Computed values

| crystal | case | functional | remark | result |
|---|---|---|---|---|
| freestanding (001)-oriented monoclinic HfO<sub>2</sub> (P21/c) thin film with a thickness of 6 cation layers | 2×1 cell, bare, doped with 2 N for O and 1 O vacancy per 53 Å² cell, dopants in the middle layers | LDA on r²SCAN+rVV10 geometries | not checked against measurements | energy to dissolve nitrogen, consuming NH<sub>3</sub> and producing H<sub>2</sub>O 3.299 eV per N; absolute difference in vacuum-level step between the doped and undoped films 0.12 eV |
| unsupported (101) nanosheet comprising 6 cationic layers of t-Hf<sub>0.5</sub>Zr<sub>0.5</sub>O<sub>2</sub> (P42/nmc) | indexed on a 3.6 × 3.6 × 5.2 Å cell, Hf and Zr in alternate planes, bare, doped with 2 N for O and 1 O vacancy per 45 Å² cell, dopants in the second cation layer | r²SCAN+rVV10 | not checked against measurements; the doped film is only metastable | energy to dissolve nitrogen, consuming NH<sub>3</sub> and producing H<sub>2</sub>O 2.413 eV per N; ΔE<sub>vac</sub>(doped) − ΔE<sub>vac</sub>(undoped) with ΔE<sub>vac</sub> taken as dopant-side face minus far face -1.02 eV |
| substrate-free ZrO<sub>2</sub> film with a thickness of 6 cation layers, cut parallel to the (001) plane of the polar Pca21 crystal | polar axis c, 1×2 cell, with 2 × (OH⁻ added on the positive face and H⁺ added on the negative face), doped with 2 N for O and 1 O vacancy per 53 Å² cell, dopants in the outermost cation layer at the polarization's positive face | PBEsol on r²SCAN+rVV10 geometries | not checked against measurements; includes a lasting rearrangement of the host | energy to dissolve nitrogen, consuming NH<sub>3</sub> and producing H<sub>2</sub>O 1.826 eV per N |